Calculated properties

Crystal & Case & Method & Remark & Integrated spin density in charge state 0 [μB] & Closest-neighbor bond length of the Cl atom, to Si, charge state 0 [Å] & IAO partial charge on Cl (charge state 0) [e] \\
\hline
Si dangling bond (backed by three C) with added Cl near the interface of nitrided SiO2 on the polar faces of 4H-SiC & 0.7 Å into the 4H-SiC from interface 1, the Si face, (0001), of 4H-SiC against nitrided SiO2 & HSE06 hybrid DFT & one site in one model & 0.00 & 2.048 & -0.25 \\